Computed values

Formula & Case & Theory & Remark & Total electron ionization cross section at 100 eV [Å²] & Total electron ionization cross section at 200 eV [Å²] & Total electron ionization cross section at 500 eV [Å²] & Total electron ionization cross section at 1000 eV [Å²] \\
\hline
gaseous HfBr4 & name: hafnium tetrabromide & binary-encounter-Bethe (BEB) theory on G0W0 levels//ωB97X-D3(BJ) & not checked against measurements & 19.2 & 14.4 & 8.09 & 4.82 \\
gaseous LaCl2(OSiMe3) & name: dichloro(trimethylsiloxo)lanthanum & binary-encounter-Bethe (BEB) theory on G0W0 levels//ωB97X-D3(BJ) & not checked against measurements & 26.0 & 20.2 & 11.6 & 7.00 \\
gaseous AlH3 & name: aluminium trihydride & binary-encounter-Bethe (BEB) theory on G0W0 levels//ωB97X-D3(BJ) & not checked against measurements & 4.19 & 3.00 & 1.62 & 0.950 \\
gaseous ZnCl2(NCMe) & name: (acetonitrile)dichlorozinc & binary-encounter-Bethe (BEB) theory on G0W0 levels//ωB97X-D3(BJ) & not checked against measurements & 15.2 & 12.6 & 7.87 & 4.93 \\
gaseous CoOCl & name: chlorooxocobalt & binary-encounter-Bethe (BEB) theory on G0W0 levels//ωB97X-D3(BJ) & not checked against measurements & 8.03 & 6.97 & 4.50 & 2.85 \\
gaseous HfCl3(OtBu) & name: (tert-butoxo)trichlorohafnium & binary-encounter-Bethe (BEB) theory on G0W0 levels//ωB97X-D3(BJ) & not checked against measurements & 26.0 & 20.5 & 12.0 & 7.24 \\
gaseous BCl2(acac) & name: (acetylacetonato)dichloroborane & binary-encounter-Bethe (BEB) theory on G0W0 levels//ωB97X-D3(BJ) & not checked against measurements & 23.0 & 18.4 & 10.8 & 6.59 \\
gaseous Sn(OEt)4 & name: tetraethoxotin & binary-encounter-Bethe (BEB) theory on G0W0 levels//ωB97X-D3(BJ) & not checked against measurements & 33.5 & 27.1 & 16.1 & 9.79 \\
gaseous WO3 & name: tungsten trioxide & binary-encounter-Bethe (BEB) theory on G0W0 levels//ωB97X-D3(BJ) & not checked against measurements & 9.41 & 8.03 & 5.01 & 3.12 \\
gaseous LaCl3(OH2) & name: aquatrichlorolanthanum & binary-encounter-Bethe (BEB) theory on G0W0 levels//ωB97X-D3(BJ) & not checked against measurements & 17.7 & 13.7 & 7.84 & 4.71 \\
gaseous Si(O)Me2 & name: dimethyloxosilicon & binary-encounter-Bethe (BEB) theory on G0W0 levels//ωB97X-D3(BJ) & not checked against measurements & 10.7 & 8.53 & 5.00 & 3.03 \\
gaseous TaMeCl4 & name: tetrachloro(methyl)tantalum & binary-encounter-Bethe (BEB) theory on G0W0 levels//ωB97X-D3(BJ) & not checked against measurements & 20.4 & 15.8 & 9.05 & 5.43 \\
gaseous TiF4(OMe2) & name: (dimethyl ether)tetrafluorotitanium & binary-encounter-Bethe (BEB) theory on G0W0 levels//ωB97X-D3(BJ) & not checked against measurements & 15.2 & 13.4 & 8.62 & 5.43 \\